According to DFT (PBEsol), tetragonal SrAl<sub>2</sub>TiO<sub>6</sub> (space group P4/mmm) has a direction-averaged hole mass m<sub>h</sub> (harmonic mean) of 0.627 mₑ.
According to revTPSS, hexagonal CdS (space group P6<sub>3</sub>mc) has a direction-averaged hole mass m<sub>h</sub> (harmonic mean) of 0.331 mₑ. Measurements on CdS (wurtzite, P63mc) find a hole mass of 0.8 m_e.
According to DFT (PBE), rhombohedral LuInO<sub>3</sub> (space group R-3c) has a direction-averaged hole mass m<sub>h</sub> (harmonic mean) of 0.640 mₑ.
At the DFT (PBE) level, tetragonal ordered In<sub>0.25</sub>Ga<sub>0.25</sub>Al<sub>0.5</sub>Sb (space group P-4m2) ([110] axis strained uniaxially by -2%) (remark: doubtful: the gap is so narrow that the bands may be inverted) shows a direction-averaged hole mass m<sub>h</sub> (harmonic mean) of 0.051 mₑ.
According to RPBE, monoclinic ordered Sn<sub>1.5</sub>GeSi<sub>0.5</sub>N<sub>4</sub> (space group Pm) ([100] axis strained by +1.5%, remaining dimensions unchanged) (remark: doubtful) has a direction-averaged hole mass m<sub>h</sub> (harmonic mean) of 1.886 mₑ.
At the DFT-LDA level, tetragonal Pb<sub>2</sub>AlNbO<sub>6</sub> (space group P4/mmm) (+1.5% biaxial strain parallel to (001), zero out-of-plane strain) shows a direction-averaged hole mass m<sub>h</sub> (harmonic mean) of 0.417 mₑ and a half-trace of the in-plane stress tensor (compression negative) of 6.688 GPa.
According to PBE+D3, monoclinic ordered SnS<sub>1.5</sub>Se<sub>0.5</sub> (space group Pm) ((100) plane strained biaxially by +1%) has a direction-averaged hole mass m<sub>h</sub> (harmonic mean) of 0.572 mₑ.
According to DFT (PBEsol), orthorhombic Si<sub>2</sub>N<sub>2</sub>O (space group Cmc2<sub>1</sub>) has a direction-averaged hole mass m<sub>h</sub> (harmonic mean) of 2.381 mₑ.
According to DFT (PBE), rutile-type CaBr<sub>2</sub> ([110] axis strained uniaxially by +1%) has a direction-averaged hole mass m<sub>h</sub> (harmonic mean) of 1.794 mₑ, a strain energy of 0.371 meV atom⁻¹ and a uniaxial stress (tension positive) of 0.410 GPa.
At the PBEsol+D3 level, monoclinic GaAl<sub>2</sub>N<sub>2</sub>P (space group P2<sub>1</sub>) ([100] axis strained by +3%, remaining dimensions unchanged) shows a direction-averaged hole mass m<sub>h</sub> (harmonic mean) of 0.449 mₑ.
At the DFT (PBE) level, trigonal ScGe<sub>2</sub>SbTe<sub>5</sub> (space group P3m1) shows a direction-averaged hole mass m<sub>h</sub> (harmonic mean) of 0.117 mₑ.
According to DFT (PBEsol), tetragonal LiCuCl<sub>2</sub> (space group P4/mmm) has a direction-averaged hole mass m<sub>h</sub> (harmonic mean) of 0.770 mₑ.
At the DFT (PBE) level, tetragonal ordered BaZr<sub>0.5</sub>Ti<sub>0.5</sub>O<sub>3</sub> (space group P4/mmm) (remark: doubtful) shows a direction-averaged hole mass m<sub>h</sub> (harmonic mean) of 1.270 mₑ.
According to r2SCAN meta-GGA, orthorhombic Hf<sub>3</sub>Si<sub>3</sub>N<sub>8</sub> (space group Imm2) (at p = 4 GPa) (remark: doubtful) has a direction-averaged hole mass m<sub>h</sub> (harmonic mean) of 2.076 mₑ.
At the r2SCAN+D3(BJ) level, tetragonal ordered Ga<sub>0.8</sub>Al<sub>0.2</sub>P<sub>0.2</sub>As<sub>0.8</sub> (space group I-4m2) shows a direction-averaged hole mass m<sub>h</sub> (harmonic mean) of 0.178 mₑ.
At the GFN1-xTB (tight binding) level, monoclinic NaAg<sub>4</sub>Br<sub>5</sub> (space group C2/m) (+2.4% biaxial strain parallel to (001), zero out-of-plane strain) (remark: doubtful) shows a direction-averaged hole mass m<sub>h</sub> (harmonic mean) of 1.109 mₑ.
At the PBE+D3 level, chalcopyrite MgSiP<sub>2</sub> (space group I-42d) ((001) plane strained biaxially by +1.5%) shows a direction-averaged hole mass m<sub>h</sub> (harmonic mean) of 0.326 mₑ.
According to DFT (PBEsol), rhombohedral Li<sub>2</sub>ZrMoO<sub>6</sub> (space group R3) (at p = 7.5 GPa) (remark: doubtful) has a direction-averaged hole mass m<sub>h</sub> (harmonic mean) of 1.961 mₑ.
According to DFT (PBEsol), ZrWO5 (space group I4mm) (remark: doubtful) has a direction-averaged hole mass m<sub>h</sub> (harmonic mean) of 1.562 mₑ.
At the DFT (PBE) level, monoclinic WCrO<sub>6</sub> (space group P2<sub>1</sub>) (remark: doubtful) shows a direction-averaged hole mass m<sub>h</sub> (harmonic mean) of 1.519 mₑ.
At the AM05 level, tetragonal Al<sub>3</sub>AsSb<sub>2</sub> (space group I-4m2) shows a direction-averaged hole mass m<sub>h</sub> (harmonic mean) of 0.180 mₑ.
According to r2SCAN meta-GGA, tetragonal CdMnO<sub>3</sub> (space group I4/mcm) (remark: doubtful) has a direction-averaged hole mass m<sub>h</sub> (harmonic mean) of 2.388 mₑ.
At the DFT (PBEsol) level, rhombohedral Li<sub>2</sub>NbBiO<sub>6</sub> (space group R-3) shows a direction-averaged hole mass m<sub>h</sub> (harmonic mean) of 2.016 mₑ.
At the r2SCAN meta-GGA level, monoclinic Mg<sub>2</sub>CdCaSe<sub>4</sub> (space group Cm) (remark: doubtful) shows a direction-averaged hole mass m<sub>h</sub> (harmonic mean) of 1.549 mₑ.
At the LDA+U level, monoclinic GeSiN<sub>2</sub>O (space group P2<sub>1</sub>) (remark: doubtful) shows a direction-averaged hole mass m<sub>h</sub> (harmonic mean) of 1.869 mₑ.
According to DFT-LDA, monoclinic Ag<sub>3</sub>VO<sub>4</sub> has a direction-averaged hole mass m<sub>h</sub> (harmonic mean) of 1.214 mₑ.
According to DFT (PBEsol), GaAlO3 (space group R3c) (+1.6% uniaxial strain along [0001]) has a direction-averaged hole mass m<sub>h</sub> (harmonic mean) of 1.440 mₑ, a strain energy of 2.338 meV atom⁻¹ and a uniaxial stress (tension positive) of 5.437 GPa.
At the DFT (PBEsol) level, monoclinic ordered CuIn<sub>0.5</sub>Ga<sub>0.5</sub>O<sub>2</sub> (space group C2/m) (remark: doubtful) shows a direction-averaged hole mass m<sub>h</sub> (harmonic mean) of 2.831 mₑ.
According to rSCAN, orthorhombic AgLiS (space group Cmcm) has a direction-averaged hole mass m<sub>h</sub> (harmonic mean) of 0.929 mₑ.
At the GLLB-SC level, tetragonal PbSnO<sub>2</sub> (space group P4mm) ([001] axis strained by +2%, remaining dimensions unchanged) shows a direction-averaged hole mass m<sub>h</sub> (harmonic mean) of 1.882 mₑ.
According to DFT (PBE), rhombohedral Cu<sub>3</sub>TeS<sub>3</sub>Cl (space group R3m) ((11-20) plane strained biaxially by +1%) (remark: doubtful) has a direction-averaged hole mass m<sub>h</sub> (harmonic mean) of 0.970 mₑ.
At the DFT (PBEsol) level, rhombohedral In<sub>3</sub>Al<sub>4</sub>P<sub>3</sub>As<sub>4</sub> (space group R3m) shows a direction-averaged hole mass m<sub>h</sub> (harmonic mean) of 0.203 mₑ.